We ran PW91 on a Zn-on-Ga substitution (Zn_Ga) in ordered Ga₀.₅Al₀.₅N (P3m1) (1/9 substitution) and found that its calculated largest Eg near the Fermi energy is 3.003 eV and its calculated energy gap between occupied and unoccupied states is 0.000 eV. We ran MACE-MPA-0 (machine-learned potential) on a Te-on-P substitution (Te_P) in GaP (P3m1) (1/18 substitution) and found that its substitution energy E_sub is 0.4 eV.